Simulation summary

1. Fe$_{4}$Rh$_{2}$Pd$_{2}$Pt in C2/m: DFT (r2SCAN) electrons per atom (filled shells, Pt 5d) 9.1, band centre from the Fermi level (filled shells, Pt 5d) -3.61 eV
2. Rb$_{2}$BiHBr$_{6}$ in Cm: r2SCAN+rVV10 electrons per atom (filled shells, Rb 4p) 6.0, band centre from the valence band top (filled shells, Rb 4p) -9.60 eV, electrons per atom (filled shells, Bi 6s) 2.0, band centre from the valence band top (filled shells, Bi 6s) -9.35 eV, electrons per atom (filled shells, Bi 6p) 2.1, electrons per atom (filled shells, H 1s) 0.6
3. Na$_{3}$P$_{3}$O$_{6}$N$_{3}$H$_{3}$·H$_{2}$O in C2: DFT (r2SCAN) electrons per atom (filled shells, H 1s) 0.4, band centre from the valence band top (filled shells, H 1s) -6.87 eV
4. Ho$_{2}$Al$_{3}$Si$_{2}$ in C2/m: DFT (r2SCAN) electrons per atom (filled shells, Ho 5d) 2.5, band centre from the Fermi level (filled shells, Ho 5d) -2.53 eV, electrons per atom (filled shells, Al 3p) 2.0, band centre from the Fermi level (filled shells, Al 3p) -3.74 eV, electrons per atom (filled shells, Si 3p) 2.9, band centre from the Fermi level (filled shells, Si 3p) -3.62 eV
5. C7H8MnN4O3 in P-1: r2SCAN+rVV10 electrons per atom (filled shells, N 2p) 3.4, band centre from the valence band top (filled shells, N 2p) -6.26 eV, electrons per atom (filled shells, H 1s) 0.5, band centre from the valence band top (filled shells, H 1s) -7.59 eV
6. Pd$_{3}$Au$_{3}$In in R$\bar{3}$m: DFT (r2SCAN) electrons per atom (filled shells, Pd 4d) 9.4, band centre from the Fermi level (filled shells, Pd 4d) -2.60 eV, electrons per atom (filled shells, Au 5d) 9.7, band centre from the Fermi level (filled shells, Au 5d) -3.81 eV, electrons per atom (filled shells, In 5s) 1.3, band centre from the Fermi level (filled shells, In 5s) -5.68 eV
7. SrC$_{2}$-II: DFT (r2SCAN) electrons per atom (filled shells, C 2p) 3.3, band centre from the valence band top (filled shells, C 2p) -1.44 eV
8. ordered In$_{1.5}$Ga$_{0.5}$O$_{3}$ in Cmc2$_{1}$: DFT (r2SCAN) electrons per atom (filled shells, In 5s) 0.6, band centre from the valence band top (filled shells, In 5s) -4.94 eV, electrons per atom (filled shells, In 5p) 0.7, band centre from the valence band top (filled shells, In 5p) -3.18 eV, electrons per atom (filled shells, Ga 4s) 0.5, band centre from the valence band top (filled shells, Ga 4s) -5.60 eV
9. CePr$_{3}$Pm$_{2}$N$_{6}$ in C2/m: DFT (r2SCAN) electrons per atom (filled shells, Pm 5d) 1.5, band centre from the Fermi level (filled shells, Pm 5d) -2.67 eV, electrons per atom (filled shells, N 2p) 4.0, band centre from the Fermi level (filled shells, N 2p) -2.59 eV
10. HAsO$_{3}$ in P2$_{1}$/c: r2SCAN+rVV10 electrons per atom (filled shells, H 1s) 0.3, band centre from the valence band top (filled shells, H 1s) -6.09 eV, electrons per atom (filled shells, As 4s) 0.7, band centre from the valence band top (filled shells, As 4s) -8.98 eV, electrons per atom (filled shells, As 4p) 1.2, band centre from the valence band top (filled shells, As 4p) -4.65 eV
11. BiThTe in P4/nmm: r2SCAN+rVV10 electrons per atom (filled shells, Bi 6s) 1.7, band centre from the Fermi level (filled shells, Bi 6s) -11.39 eV, electrons per atom (filled shells, Bi 6p) 3.2, band centre from the Fermi level (filled shells, Bi 6p) -3.29 eV, electrons per atom (filled shells, Th 6d) 2.6, electrons per atom (filled shells, Th 5f) 0.6
12. LaFe2Co2B in Cmm2: DFT (r2SCAN) electrons per atom (filled shells, La 5d) 2.5, band centre from the Fermi level (filled shells, La 5d) -2.70 eV, electrons per atom (filled shells, La 4f) 0.2, band centre from the Fermi level (filled shells, La 4f) -1.84 eV, electrons per atom (filled shells, Fe 3d) 6.7, band centre from the Fermi level (filled shells, Fe 3d) -2.72 eV
13. Rb$_{3}$Cu$_{2}$MnBr$_{8}$ in P$\bar{3}$m1: r2SCAN+U+rVV10 electrons per atom (filled shells, Br 4p) 5.6, band centre from the Fermi level (filled shells, Br 4p) -2.61 eV
14. ScReGe$_{2}$ in Pbam: DFT (r2SCAN) electrons per atom (filled shells, Sc 3d) 1.9, band centre from the Fermi level (filled shells, Sc 3d) -2.45 eV, electrons per atom (filled shells, Re 5d) 6.2, band centre from the Fermi level (filled shells, Re 5d) -2.99 eV, electrons per atom (filled shells, Ge 4s) 1.4, band centre from the Fermi level (filled shells, Ge 4s) -9.31 eV
15. V$_{2}$Fe$_{3}$Al$_{3}$ in Immm: DFT (r2SCAN) electrons per atom (filled shells, V 3d) 4.0, band centre from the Fermi level (filled shells, V 3d) -1.88 eV, electrons per atom (filled shells, Fe 3d) 6.9, band centre from the Fermi level (filled shells, Fe 3d) -2.41 eV, electrons per atom (filled shells, Al 3p) 2.5, band centre from the Fermi level (filled shells, Al 3p) -3.79 eV
16. Eu3Ag2 in P4/mbm: DFT (r2SCAN) electrons per atom (filled shells, Eu 5d) 1.5, band centre from the Fermi level (filled shells, Eu 5d) -1.71 eV, electrons per atom (filled shells, Eu 4f) 6.9, band centre from the Fermi level (filled shells, Eu 4f) -0.60 eV, electrons per atom (filled shells, Ag 4d) 9.8, band centre from the Fermi level (filled shells, Ag 4d) -5.17 eV
17. La4SnBi2Se in P2/m: r2SCAN+rVV10 electrons per atom (filled shells, Sn 5p) 3.0, band centre from the Fermi level (filled shells, Sn 5p) -1.00 eV, electrons per atom (filled shells, Bi 6s) 1.6, band centre from the Fermi level (filled shells, Bi 6s) -10.32 eV, electrons per atom (filled shells, Bi 6p) 3.7, band centre from the Fermi level (filled shells, Bi 6p) -1.81 eV
18. Ag$_{3}$Au$_{6}$Al in P2$_{1}$/m: DFT (r2SCAN) electrons per atom (filled shells, Ag 4d) 9.9, band centre from the Fermi level (filled shells, Ag 4d) -4.59 eV, electrons per atom (filled shells, Au 5d) 9.7, band centre from the Fermi level (filled shells, Au 5d) -4.70 eV, electrons per atom (filled shells, Al 3p) 2.5, band centre from the Fermi level (filled shells, Al 3p) -4.74 eV
19. Fe4Pd3Pt in Pmma: DFT (r2SCAN) electrons per atom (filled shells, Fe 3d) 6.5, band centre from the Fermi level (filled shells, Fe 3d) -3.21 eV, electrons per atom (filled shells, Pd 4d) 9.3, band centre from the Fermi level (filled shells, Pd 4d) -3.47 eV, electrons per atom (filled shells, Pt 5d) 9.1, band centre from the Fermi level (filled shells, Pt 5d) -3.74 eV
20. ScTaFeRu in F$\bar{4}$3m: DFT (r2SCAN) electrons per atom (filled shells, Sc 3d) 1.9, band centre from the Fermi level (filled shells, Sc 3d) -2.46 eV, electrons per atom (filled shells, Ta 5d) 3.9, band centre from the Fermi level (filled shells, Ta 5d) -2.75 eV, electrons per atom (filled shells, Fe 3d) 6.9, band centre from the Fermi level (filled shells, Fe 3d) -1.63 eV
21. NaTl2NpS4 in P2/m: r2SCAN+rVV10 electrons per atom (filled shells, Tl 6s) 1.8, band centre from the valence band top (filled shells, Tl 6s) -4.28 eV, electrons per atom (filled shells, Tl 6p) 0.9, electrons per atom (filled shells, Np 6d) 2.5, electrons per atom (filled shells, Np 5f) 3.9, band centre from the valence band top (filled shells, Np 5f) -1.19 eV
22. RhPt2Al4 in R-3m: DFT (r2SCAN) electrons per atom (filled shells, Rh 4d) 8.5, band centre from the Fermi level (filled shells, Rh 4d) -3.35 eV, electrons per atom (filled shells, Pt 5d) 9.0, band centre from the Fermi level (filled shells, Pt 5d) -4.76 eV, electrons per atom (filled shells, Al 3p) 2.1, band centre from the Fermi level (filled shells, Al 3p) -4.58 eV
23. AgAu$_{7}$Ga$_{2}$Sn$_{2}$ in I4/mmm: DFT (r2SCAN) electrons per atom (filled shells, Ag 4d) 9.9, band centre from the Fermi level (filled shells, Ag 4d) -4.52 eV, electrons per atom (filled shells, Au 5d) 9.6, band centre from the Fermi level (filled shells, Au 5d) -4.82 eV, electrons per atom (filled shells, Ga 4s) 1.5, band centre from the Fermi level (filled shells, Ga 4s) -6.03 eV
24. Sc$_{4}$HfSb$_{5}$ in Immm: r2SCAN+rVV10 electrons per atom (filled shells, Sc 3d) 1.8, band centre from the Fermi level (filled shells, Sc 3d) -2.51 eV, electrons per atom (filled shells, Hf 5d) 3.0, electrons per atom (filled shells, Sb 5s) 1.6, band centre from the Fermi level (filled shells, Sb 5s) -9.82 eV, electrons per atom (filled shells, Sb 5p) 4.0